Si$_2$CGe (P3m1, #156), neutral vacancy on the Si sublattice (site 4 of 6), 36 atoms/cell
functional: GFN1-xTB (tight binding)
electronic DOS in a window of about ±0.4 eV centered on the Fermi energy: 0.144 states/eV per atom

ScNbGa$_2$Sb$_2$ (Pm, #6)
functional: PBE
electronic DOS in a window of about ±0.4 eV centered on the Fermi energy: 0.425 states/eV per atom

InGaPAs (R3m, #160), Cd substitutional on Ga, with 14.3% cadmium
functional: PBE
theoretical energy gap between occupied and unoccupied states: 0.000 eV

In$_3$Ga$_4$As$_7$ (Cm, #8), neutral Ga-on-In antisite (site 2 of 3), vs. pure elements, 42 atoms/cell
functional: MACE-MPA-0+D3(BJ) (machine-learned potential)
formation energy: -0.37 eV

antifluorite Rb$_2$S (111) (Fm-3m, #225), d$_{slab}$ = 18.1 Å
functional: r²SCAN
E$_{vac}$ − E$_{CBM}$: 0.76 eV

LaYGeI2 (R3m), sheet, 1 layer
functional: PET-OMAD-S+D3(BJ) (machine-learned potential)
cleaving energy: 0.44 J/m^2

SnSSe (C2/m, #12), 2D slab, 1-layer-thick film
functional: PBE+D3(BJ)
hole effective mass (harmonic mean over directions): 0.498 m_0

LiSrTiH6 (F-43m), Sn substituting for Ti, 1 in 4
functional: SevenNet-l3i5 (machine-learned potential)
ΔE$_{sub}$: 2.02 eV

Ag$_4$SSe (Amm2, #38), neutral Ag-on-Se antisite, vs. pure elements, 24 atoms/cell
functional: rSCAN
remark: doubtful: it includes the strain energy of another functional's geometry
formation energy: 2.39 eV

SnZnS$_2$ (R3m, #160), 2D slab, N = 4 layers
functional: PBE0@PBE
remark: doubtful
E$_{vac}$ − E$_{CBM}$: 3.79 eV

AuCuSn$_2$ (001) (Pnnm, #58), d$_{slab}$ = 4.4 Å
functional: optB88-vdW
remark: doubtful
electronic DOS in a window of about ±0.2 eV centered on the Fermi energy: 0.563 states/eV per atom

WMoN$_2$ (P-3m1, #164), Hf substitutional on W, 1-in-9 replacement
functional: PBEsol
a: 2.840 Å
unit cell dimension c: 5.698 Å
mean dopant-site bond length (CN = 6): 2.190 Å
change in average atomic volume: 0.923 %

LaCuOTe (100) (P4/nmm, #129), d$_{slab}$ = 6.3 Å
functional: PET-OMAD-S (machine-learned potential)
surface energy σ: 0.56 J/m^2

Fe$_2$O$_3$ (0001) (R-3c, #167), d$_{slab}$ = 8.9 Å
functional: PBE
remark: doubtful
electronic DOS in a window of about ±0.2 eV centered on the Fermi energy: 0.854 states/eV per atom
spin polarization around the Fermi energy: -77.75 %

HfZrSe$_4$ (P-3m1, #164), As substitutional on Se (next to 3 Hf), 1-in-16 replacement
functional: PBE
theoretical energy gap between occupied and unoccupied states: 0.000 eV

HfNbO4 (Pc)
functional: PBE
mass per unit volume: 8.185 g/cc
mean NN distance: 2.074 Å
a: 5.104 Å
b-axis length: 5.140 Å
unit cell dimension c: 5.298 Å
interaxial angle β in the conventional cell: 101.7 °

Ir2B3 (C2/m), (100) surface, 15.7 Å film
functional: PBE
electronic DOS in a window of about ±0.2 eV centered on the Fermi energy: 0.266 states/eV per atom

La$_2$NiS$_4$ (100) (I4/mmm, #139), d$_{slab}$ = 9.4 Å
functional: MACE-MPA-0 (machine-learned potential)
surface energy σ: 0.34 J/m^2

CdI2-type FeI$_2$, 2D slab, N = 2 layers
functional: rev-vdW-DF2
remark: not the ground state
mean NN distance: 2.803 Å
out-of-plane distance between the outermost atoms: 9.976 Å
average interlayer distance d: 6.730 Å

wurtzite AlAs (11-20), d$_{slab}$ = 8.0 Å
functional: PBE0@PBE
theoretical electronic band gap: 2.99 eV
measured: bulk AlAs (F-43m): band gap = 2.17 eV (300 K, indirect)

TiP$_2$S$_6$ (Fdd2, #43), neutral vacancy on the S sublattice (site 2 of 3), 36 atoms/cell
functional: r²SCAN
theoretical largest gap near E$_F$: 1.320 eV
theoretical energy gap between occupied and unoccupied states: 1.320 eV

PdNiBi2 (P-3m1), (11-20) surface, 4.2 Å film
functional: MACE-MPA-0 (machine-learned potential)
surface energy σ: 0.55 J/m^2

BeCl$_2$ (P-3m1, #164), 2D slab, N = 4 layers
functional: HSE06@PBE
IP: 8.47 eV

SiSSe (P3m1)
functional: LDA
hole effective mass (harmonic mean over directions): 0.513 m_0

AgSe (F-43m, #216), neutral Ag-on-Se antisite, 32 atoms/cell
functional: PBE
electronic DOS in a window of about ±0.4 eV centered on the Fermi energy: 0.769 states/eV per atom

NaLaOSe (R3m), I substituting for Se, 1 in 13
functional: r²SCAN
remark: doubtful: it includes the strain energy of another functional's geometry
ΔE$_{sub}$: 1.76 eV

In3Al3PAs5 (P3m1), neutral As-on-In antisite (site 3 of 3), 36-atom cell
functional: PBEsol
theoretical largest gap near E$_F$: 0.515 eV
theoretical energy gap between occupied and unoccupied states: 0.515 eV

In$_2$AlGaO$_6$ (R3, #146)
functional: PBE
remark: doubtful: the cell and its end members may not have kept one structure
mixing enthalpy with respect to R3c InAlO$_3$ and R3c InGaO$_3$: 3.762 meV/atom

MgZnSe$_2$ (R-3m, #166)
functional: mBJ
theoretical largest gap near E$_F$: 1.502 eV
theoretical energy gap between occupied and unoccupied states: 1.502 eV

InAlPAs (R3m, #160), neutral As-on-In antisite, 28 atoms/cell
functional: HSE06@PBE
theoretical largest gap near E$_F$: 1.085 eV
theoretical energy gap between occupied and unoccupied states: 1.085 eV

LaAgSb$_2$ (P4/nmm, #129), neutral vacancy on the La sublattice, vs. pure elements, 32 atoms/cell
functional: r²SCAN
formation energy: 5.36 eV

VNbAs$_2$Cl$_2$ (P2/m, #10), Ta substitutional on Nb, 1-in-4 replacement
functional: r²SCAN
remark: doubtful: it includes the strain energy of another functional's geometry
ΔE$_{sub}$: 0.29 eV